compound & space group & system & functional & result \\
\hline
2H-MoSe2 & P63/mmc & interstitial H & r2SCAN+rVV10 with HSE06 band edges & number of unpaired spins in charge state +1 0.00; number of unpaired spins in charge state 0 1; number of unpaired spins in charge state -1 0.00 \\
Y₂MnCrO₆(010) slab & #14 & terminated by 2 O over Y, pattern: 1 of 2 that end so, from the bulk band edges & hybrid DFT (HSE06) & ionization potential 5.94 eV \\